{"compound": "orthorhombic rubidium cadmium trichloride", "space_group": "Pnma, orthorhombic", "method": "r2SCAN+rVV10", "rms displacement along one axis at 298 K (Rb) [Å]": 0.150, "rms displacement along one axis at 298 K (Cd) [Å]": 0.136, "rms displacement along one axis at 298 K (Cl) [Å]": 0.139}
{"compound": "orthorhombic lithium magnesium nitride", "method": "r2SCAN", "remark": "without LO-TO splitting", "highest zone-center phonon [cm⁻¹]": 628}